First-principles data

Au on Si's site next to S on Si's site in diamond cubic Si in Fd-3m (charge 0, spin 1/2, about Cs symmetry, nucleus: Au with 3 Si at 2.35 to 2.38 Å and 1 S at 2.77 Å, part of the defect and with the most spin) was studied in PBEsol on HSE06 geometries, where its Voronoi spin population of the atom equals 0.163 electrons.
The reaction ZrH3* + F* + H2(g) → ZrH4* + HF(g) at a top Zr atom (originally bonded to 6 F; already out on the surface, 6.4 Å from its lattice site) on fluorinated ($\bar{1}$11) surface of monoclinic ZrO$_2$ with 18.0 F atoms per nm² (1.33 nm² supercell with the surface rebuilt) was studied in RPBE//r2SCAN+rVV10 (remark: not checked against measurements; includes a rearrangement of the surface; the surface has many rebuilt forms, and lower ones may exist; the surface is metastable, as it has a lower form), where its ΔE of ligand uptake equals 2.00 eV.
The C$_{\mathrm{Si}}$-S$_{\mathrm{O}}$ associate in α-quartz silica in #154 (charge +1, spin 1/2, about C1 symmetry, nucleus: Si with 3 O at 1.61 Å and 1 S at 2.09 Å, 2.09 Å from the atom with the most spin) was studied in PBEsol on HSE06 geometries, where its Voronoi spin population of the atom equals 0.006 electrons.
One NO molecule in amorphous SiBCN containing 8 atomic percent hydrogen (modeled as Si$_{28}$B$_{24}$N$_{54}$C$_8$H$_{10}$) (at one cell's bottleneck, in a ring of 5 Si, 2 B and 7 N atoms, centred 1.27 Å from the nearest atom of the undisturbed glass, closest contact N to H 2.08 Å, at the transition state) was studied in r2SCAN+rVV10 (remark: the glass is a bond-switching model; the search can miss sites where the gas takes an electron or reacts; for the intact gas, which may also react with the glass), where its sum of the net Bader charges of the molecule's atoms equals -0.25 e, its spin moment on the molecule normalized to the free-molecule value equals 0.97, its bond length r of the molecule equals 1.189 Å, its maximum displacement magnitude among the glass matrix atoms equals 0.88 Å and its E$_{strain}$ (glass) equals 0.45 eV.
Within r²SCAN, the Mg$_{\mathrm{Hf}}$-Nb$_{\mathrm{Hf}}$ associate in monoclinic hafnium oxide (charge -1, atom: O with 1 Nb at 1.87 Å, 1 Hf at 2.08 Å and 1 Mg at 2.27 Å, 1.9 Å from the defect) is found to have a ground-state Bader charge of O of -1.20 e and a Bader charge difference Δq of O (defective minus pristine crystal) of 0.09 e.
Within PBEsol, a Zn$_{\mathrm{i}}$ center in ZB gallium arsenide (in the lowest-lying minimum on its diffusion path) (remark: a rival form or path lies close; the same calculation in r2SCAN missed its lab check) is found to have a V$_{rel}$ (q = 0) of 16.7 Å^3.
Within RPBE on rescaled rev-vdW-DF2 geometries, Si-terminated NiSi$_2$(111) with subsurface interstitial N (nitrogen overlayer of 5.9 atoms/nm² (3 per cell), most loosely bound atom at its most stable interstitial site 2.58–5.16 Å deep, others left adsorbed) (remark: the same calculation in rev-vdW-DF2 missed its lab check on pure metals; the layer reconstructs the surface, and other reconstructions may be lower; a whole plane shifted sideways, so it may depend on the slab's size) is found to have an energy referenced to nitrogen adsorbed on the surface of 1.34 eV.
An O atom (bonded to 2 H, and to In of the surface) of intact adsorbed H2O on clean InP(110) surface (areal coverage of 0.68 per square nanometer) was studied in HSE06 ΔSCF on r2SCAN+rVV10 geometries (remark: its lab check passed, but had no case like this), where its O 1s BE (vs. E$_{vac}$ of the adsorbate-free surface, one-point calibration to experiment) equals 538.27 eV.
Within HSE06 on r2SCAN geometries, an O atom (bonded to 1 In and 2 Ga; 3.27 Å from the defect) at interstitial H (charge -1; as H on metal; nearest metals Ga at 1.7 Å, In at 1.9 Å, Ga at 3.0 Å, Ga at 3.3 Å and In at 3.3 Å) in amorphous In-Ga-O with In:Ga = 1:2 (remark: such values missed their lab check; a learned potential made the glass; usually not the lowest form at this charge) is found to have an oxygen-17 quadrupolar coupling C_Q of 5.24 MHz.
Within rev-vdW-DF2, an ordered monolayer of the amine C4H11N (R-NH2 → RNH2*, R = butyl) on bare Al(111) (3.63 molecules per nm², 1 per cell) is found to have a number of gauche defects in the tails of 0 per cell, an avg. no. of bonds to substrate of 1 per molecule and a bond distance between the adsorbate N and the surface Al of 2.14 Å.
The W$_{\mathrm{In}}$-O$_{\mathrm{i}}$ associate in bixbyite indium oxide in #206 (lowest-energy configuration for each charge state) was studied in r²SCAN (remark: not checked against measurements), where its min eig(P$_{ij}$), elastic dipole tensor, q = +1, E$_F$ − E$_{VBM}$ = 0 (positive for expansion) equals -2.2 eV, its intermediate principal value of the elastic dipole tensor (positive = expansive) for charge state +1, Fermi level at the VBM equals 3.0 eV and its most positive principal value of the elastic dipole tensor for charge state +1, Fermi level pinned at the VBM (positive for an expansive defect) equals 4.4 eV.
An O atom (bonded to 4 In; 3.77 Å from the defect) at interstitial H (charge +1; as a hydroxyl; nearest metals Ga at 2.4 Å, Zn at 2.4 Å, Zn at 2.7 Å, In at 3.0 Å and In at 3.2 Å) in amorphous In-Ga-Zn oxide (In:Ga:Zn = 3:1:1) was studied in LAK on r2SCAN geometries (remark: such values missed their lab check; a learned potential made the glass), where its oxygen-17 quadrupolar coupling C_Q equals 1.16 MHz.
An ordered monolayer of the phosphonic acid C8H19O3P (R-PO(OH)2 → RPO3H* + ½ H2, R = octyl) on bare Ni(111) (4.81 molecules per nm², 1 per cell) was studied in optB88-vdW on rev-vdW-DF2 geometries (remark: not checked against measurements; noisy by about 0.05 eV), where its Φ$_{bare}$ equals 5.39 eV.
An O atom (in a molecule with no bond to the surface; bonded to C and Si; accepting an H bond from N; one of 3 alike) of intact adsorbed SiPh(OMe)3 on Si$_3$N$_4$(0001) (β phase, NH$_2$: 6.0 nm⁻², NH: 6.0 nm⁻²) (areal coverage of 0.67 per square nanometer) was studied in r2SCAN ΔSCF on r2SCAN+rVV10 geometries (remark: its lab check passed, but had no case like this), where its O 1s BE (vs. E$_{vac}$ of the adsorbate-free surface, one-point calibration to experiment) equals 537.04 eV.
Within one-shot HSE06 on r2SCAN+rVV10 orbitals and geometries, a wurtzite AlN (11$\bar{2}$0) slab model (space group P63mc, 10 cation layers, no substrate) (each surface carrying 4 added H$_2$O per 27 Å²) (remark: this method missed its lab check; some molecules are loosely bound and turn easily; sensitive to the arrangement of H; the k-mesh can miss a band edge) is found to have an ionization energy from the bulk VBM averaged over both surfaces of 6.54 eV.
Within rev-vdW-DF2, the reaction Cu(acac)2(g) + 2 AlH3(N(CH3)3)(g) → Cu(s) + 2 AlH2(acac)(g) + 2 N(CH3)3(g) + H2(g) (acac: acetylacetonate) (remark: this method missed its lab check, putting depositions too far uphill) is found to have a reaction energy (electronic) of -3.36 eV, a Gibbs free energy of reaction at 200 °C and 1 bar partial pressure of each gas of -4.78 eV, a Gibbs free energy of reaction at 300 °C and 1 bar partial pressure of each gas of -5.05 eV and a Gibbs free energy of reaction at 400 °C and 1 bar partial pressure of each gas of -5.32 eV.